| crystal | system | method | remark | result |
|---|---|---|---|---|
| (101) face of alpha-cristobalite SiO₂ carrying 4.9 hydroxyls per square nanometre as single silanols | C atom (in C4H10AlO3; bonded to 3 H and C) of the adsorbed product of the step O-AlEt2* + O3 → O-AlEt(CH2CH2-OOOH)* (earlier: AlEt3 monomer binds at O-H and loses Et as C2H6), coverage 0.61 per nm² | PBEsol ΔSCF on r2SCAN+rVV10 geometries | not checked against measurements; the product may have lower forms | ΔEB(C 1s) relative to C bound to 3 H and C in the free Al(C2H5)3 molecule -0.30 eV |
| bare β-Si3N4(0001) | C atom (in C5H5; bonded to H and 2 C; one of 4 alike) of reacted MgCp2 (split into C5H5Mg (on N and Si) and C5H5 (on Si)), coverage 0.67 per nm² | PBEsol ΔSCF on r2SCAN+rVV10 geometries | not checked against measurements; the surface is metastable, as it has a lower form; other products may be lower | C 1s XPS chemical shift vs. C bonded to H, 2 C and Mg in gaseous Cp2Mg -0.43 eV |
| amorphous Al₂O₃ with 7.2 F atoms/nm² | C atom (bonded to H and 2 C; one of 3 alike) of intact adsorbed MgCp2, coverage 0.90 per nm² | r2SCAN ΔSCF on r2SCAN+rVV10 geometries | not checked against measurements; one small patch, and a learned potential made the glass; the surface is metastable, as it has a lower form; partly dissociated, with a bond stretched by over 18%; a bond of the surface opens | C 1s XPS chemical shift vs. C bonded to H, 2 C and Mg in gaseous Cp2Mg 0.76 eV; initial-state contribution to the C 1s core-level shift relative to C bonded to H, 2 C and Mg in gaseous MgCp2 1.59 eV; final-state component of the C 1s core-level shift (CLS) vs. C bonded to H, 2 C and Mg in gas-phase magnesocene -0.83 eV |
| bare (001) surface of monoclinic HfO₂ | C atom (in C4H10Al; bonded to 3 H and C; one of 2 alike) of reacted AlEt3 (split into C4H10Al (on Hf and O) and C2H5 (on Hf)), coverage 0.95 per nm² | HSE06 ΔSCF on r2SCAN+rVV10 geometries | not checked against measurements; the surface is metastable, as it has a lower form; other products may be lower | ΔEB(C 1s) relative to C bound to 3 H and C in the free Al(C2H5)3 molecule -0.61 eV |
| unpassivated Si(111) surface in the 2×2 adatom–rest-atom structure | C atom (in C5H7O2; bonded to O and 2 C; one of 2 alike) of reacted acetylacetone (enol) (split into C5H7O2 (on Si) and H (on Si)), coverage 0.65 per nm² | HSE06 ΔSCF on r2SCAN+rVV10 geometries | not checked against measurements; the real surface's full reconstruction is left out; other products may be lower; less sure, as electrons probably drifted into a level that the hole pulls down | core-level C 1s binding-energy shift relative to C bonded to O and 2 C in gaseous Hacac, C-O 1.25 Å, C-C 1.43 to 1.50 Å -1.69 eV |
| Ir(111)-(2×2) with 0.25 ML of O in fcc sites | C atom (bonded to 3 H and N; C-N 1.45 Å; one of 4 alike) of intact adsorbed HfCp(NMe2)3, coverage 0.98 per nm² | RPBE ΔSCF on r2SCAN+rVV10 geometries | not checked against measurements; the hole is probably overscreened in this small cell; a charge-transfer final state, so the main line may lie higher | EB(C 1s) + Φ(adsorbate-free surface) − EB(C 1s, C bonded to 3 H and N in gas-phase HfCp(NMe2)3) 0.23 eV |
| adsorbate-free Ru(0001) | C atom (in C4H12N2Ti; bonded to 3 H and N; one of 4 alike) of the adsorbed product of the step Ti(NMe2)3* → Ti(NMe2)2* + NMe2* (earlier: Ti(NMe2)4 dissociates at its bond to NMe2), coverage 0.99 per nm² | r2SCAN ΔSCF on r2SCAN+rVV10 geometries | not checked against measurements; the product may have lower forms | core-level C 1s binding-energy shift (relative to C bonded to 3 H and N in gaseous Ti(NMe2)4, a mean over 8 such atoms, after adding the adsorbate-free surface's work function) -0.38 eV; initial-state part of the C 1s shift (relative to C bonded to 3 H and N in gaseous Ti(NMe2)4, a mean over 8 such atoms, after adding the adsorbate-free surface's work function) 1.89 eV; final-state (screening) part of the C 1s shift (relative to C bonded to 3 H and N in gaseous Ti(NMe2)4, a mean over 8 such atoms, after adding the adsorbate-free surface's work function) -2.27 eV |